First-principles data

When H2 adsorbed on a full inhibitor layer of 1,3-dimethylimidazol-2-ylidene (bound by IMe → C5H7N2* + ½ H2; 3.8 per nm²) on clean Ru(0001) surface (lateral cell area: 1.57 nm²) is calculated with transition-state theory on rev-vdW-DF2//r²SCAN+rVV10 (remark: r2SCAN+rVV10 missed its lab check on layers' densities and losses), the common logarithm of k_des in s⁻¹ for the molecularly adsorbed species leaving intact at 150 °C is 12.6, the common logarithm of k_des in s⁻¹ for the molecularly adsorbed species leaving intact at 250 °C is 12.6, the common logarithm of k_des in s⁻¹ for the molecularly adsorbed species leaving intact at 350 °C is 12.5 and the common logarithm of k_des in s⁻¹ for the molecularly adsorbed species leaving intact at 450 °C is 12.4.